r²SCAN+rVV10 predicts that C16H19I3N2 [C2/m] has a minimum carbon–hydrogen bond distance d_min of 1.08 Å, a closest C–C contact distance of 1.36 Å, a minimum carbon–nitrogen bond distance d_min of 1.36 Å and a closest I–I contact distance of 2.92 Å.

r2SCAN predicts that Mg6In5Al [Immm] has an In 5s projected DOS at the Fermi level (states/eV per In atom) of 0.090, an In 5p projected DOS at the Fermi level (states/eV per In atom) of 0.42 and an Al 3p projected DOS at the Fermi level (states/eV per Al atom) of 0.42.

r²SCAN+rVV10 gives LaYAg₂Sb₄ [P4mm] a resistivity–mean free path product along the worst axis of 130 ×10⁻¹⁶ Ω m².

r2SCAN gives ScCu₈Zn₄ [I4/mmm] an electric field gradient V_zz at Sc of 0.45 ×10²¹ V/m², a (V_xx − V_yy)/V_zz at the Sc site of 0.00, a Sc quadrupolar coupling magnitude of 2.39 MHz, a highest Sc NQR frequency of 0.512 MHz, an electric field gradient V_zz at Zn of -2.79 ×10²¹ V/m² and a (V_xx − V_yy)/V_zz at the Zn site of 0.26.

r2SCAN predicts that YCo6Si4 [P-6m2] has an electric field gradient V_zz at Y of -4.86 ×10²¹ V/m² and a (V_xx − V_yy)/V_zz at the Y site of 0.02.

r2SCAN gives CaY₂PdO₆ [P2₁/c] an electron effective mass along b of 1.7 m₀, an electron effective mass m_e* at 2° from a of 3.4 m₀ and an electron m* at 2° relative to the a–b plane normal of 18 m₀.

r²SCAN+rVV10 predicts that TlBSe₂S [Cc] has a V/N of 22.9 Å^3/atom.

r2SCAN predicts that Y₂TiS₅ [Pnma] has a mean Bader charge on yttrium atoms of 2.02 e, a mean Bader charge on titanium atoms of 1.86 e and a mean Bader charge on sulfur atoms of -1.18 e.

r2SCAN predicts that Mg₃IrIn [P2₁/m] has a Fermi-level density of states g(E_F) in the presence of SOC of 0.39 per eV per atom.

r²SCAN+rVV10 shifted to the HSE06 gap gives Na₂CaMgBi₂ [Pmc2₁] a calculated onset energy in excess of the band gap E_g of 0.30 eV, an optical absorption edge at 10 μm⁻¹ (direct transitions only) of 1.91 eV, a coefficient of direct absorption for 589 nm light of 19 per μm and an ideal solar cell efficiency η (thickness L = 0.5 μm, direct absorption) of 15.0 %.

r2SCAN predicts that BaZnAsO [P-3m1] has a G of 28.2 GPa, a tensile modulus of 73.8 GPa, a Poisson's ratio ν of 0.31, a density of 5.59 g cm⁻³, a bulk modulus of 64.6 GPa and a universal elastic anisotropy index of 0.39.

r2SCAN gives Ba2Zn3In [Fmmm] an interband imaginary permittivity ε″ at 0.5 eV of 61, an interband imaginary permittivity ε″ at 0.75 eV of 40, an interband imaginary permittivity ε″ at 1 eV of 32, an interband imaginary permittivity ε″ at 1.25 eV of 23, an interband imaginary permittivity ε″ at 1.5 eV of 14 and an interband imaginary permittivity ε″ at 2 eV of 6.0.

r²SCAN+U shifted to the HSE06 gap predicts that RbVF₄ [Cmmm] has a refractive index in the long-wavelength limit of 1.48, an optical permittivity ε_opt of 2.18, a n at 589 nm of 1.49, a Δn(λ → ∞) of 0.041, an optical birefringence at 589 nm of 0.043 and a constringence of 64.

r²SCAN+rVV10 shifted to the HSE06 gap gives Cs₂SnP₂Se₆ [P2₁/c] a refractive index in the long-wavelength limit of 2.39, an optical permittivity ε_opt of 5.69, a n at 589 nm of 2.59, a Δn(λ → ∞) of 0.224, an optical birefringence at 589 nm of 0.291 and an optical absorption edge at 1 μm⁻¹ (direct transitions only) of 2.79 eV.

r2SCAN predicts that Rb₂Hf₆O₁₃ [C2/m] has an energy above hull (E_hull) of 11 meV atom⁻¹, a cohesive energy of 7.14 eV per atom, a density of 7.38 g cm⁻³ and a formation energy per atom including spin-orbit coupling of -3.485 eV per atom.

r2SCAN predicts that the 193Ir Mössbauer spectrum of FeIr₅ [P4/mmm] has a mean IS (vs. metallic Ir) of 0.14 mm/s.